## rutile TiO2 (P42/mnm), Al on Ti's site next to a vacancy of O
HSE06 results
remark: sensitive to the host's soft mode
pairing energy for Al_Ti[0] + V_O[2+] ⇌ (Al_Ti-V_O)[2+] (positive means attraction): 0.23 eV
pairing energy for Al_Ti[1-] + V_O[2+] ⇌ (Al_Ti-V_O)[1+] (positive means attraction): 0.15 eV
pairing energy for Al_Ti[1-] + V_O[1+] ⇌ (Al_Ti-V_O)[0] (positive means attraction): 0.03 eV

## Heusler InZrPd2, (111) facet, terminated by half a plane of In, with Pd beneath
r²SCAN results
displacement of surface indium atoms away from the middle of the slab: -0.17 Å

## NdSF (P4/nmm), (001) surface, ending in S over Nd, from the bulk band edges
r²SCAN results
remark: 4f levels left out
electron affinity (EA): 5.0 eV

## ordered Hf0.75Zr0.25O2 (#2), Nb at the Hf position, lattice site 2i, frac. coords [0.22, 0.21, 0.98]
DD-RSH-CAM results
(1+/0) thermodynamic transition level above the valence band edge: 4.03 eV
donor ionization energy (1+/0): 2.54 eV
acceptor ionization energy (0/1-): 4.83 eV
(0/1-) thermodynamic transition level below the conduction band edge: 1.75 eV

## VTi2O5 (#15), (100) facet, terminated by half a plane of VO, with O beneath
r²SCAN+U results
γ_surf: 1.4 J/m2

## K6Si2O7 (P21/c), As on Si's site
r²SCAN with HSE06 band edges results
E_ZPL (hole capture, initial charge -1): 3.07 eV
structural relaxation energy after a defect of charge -1 captures a hole: 1.51 eV
average phonon energy ⟨ħω⟩ for hole trapping at a defect of charge -1: 42 meV
Huang–Rhys factor S (lower bound, hole capture, q = -1): 35.9
classical barrier for nonradiative hole capture in charge state -1: 0.40 eV
photoluminescence peak energy for radiative recombination of a valence-band hole with the defect in charge state -1: 1.56 eV

## 4H-SiC, missing C atom adjacent to As at the Si position
HSE06 results
remark: shallow levels aren't counted
highest thermodynamically stable charge state: 3 e
lowest stable q: -1 e

## BaLa2PtO5 (P4/mbm), (110) surface, ending in La over half a plane of Ba2O2 and 2 O, from the bulk band edges
r²SCAN results
remark: The ionisation energy lies outside the usual range, so it may be wrong
valence band maximum below the vacuum level: 1.6 eV

## wurtzite ZnO (#186), Al at the Zn position adjacent to Ag at the Zn position
r²SCAN results
(1+/0) thermodynamic transition level above the valence band edge: 0.11 eV

## cubic Laves phase Rh2Yb, (100) facet, terminated by half a plane of Rh, with Yb beneath
r²SCAN results
average surface stress (fxx + fyy)/2 (positive in tension): 2.0 N/m

## olivine-type Mg2SiSe4, F at the Se position, growth environment most conducive to this defect, lattice site 4c (0.41, 0.25, 0.26)
r²SCAN with HSE06 band edges results
energy of defect formation with the Fermi level at the gap centre: 1.41 eV

## zincblende GaP, Zn at the Ga position adjacent to O at the P position
HSE06 results
pairing energy for O_P[1+] + Zn_Ga[1-] ⇌ (O_P-Zn_Ga)[0] (positive means attraction): 0.91 eV
pairing energy for O_P[1-] + Zn_Ga[1-] ⇌ (O_P-Zn_Ga)[2-] (positive means attraction): -0.16 eV

## ZnYPO (#166), (10-11) facet, Zn-terminated, with P and O beneath, from the bulk band edges
HSE06 results
electron affinity (EA): 2.0 eV

## La2Si3O9 (#12), (001) facet, terminated by half a plane of O, with 2 O and Si beneath, from the bulk band edges
HSE06 results
valence band maximum below the vacuum level: 7.7 eV

## argutite (GeO2), N at the O position adjacent to Al at the Ge position
PBE0 results
remark: Al_Ge–N_O(+4) may not be converged; the host may rearrange around N_O(+4)
pairing energy for Al_Ge[0] + N_O[4+] ⇌ (Al_Ge-N_O)[4+] (positive means attraction): 3.30 eV

## C18H30CdN4O6S2 (#2), (001) facet, H-terminated, with 2 H, OH, H and C2H2 beneath, from the bulk band edges
HSE06 results
electron affinity (EA): 2.3 eV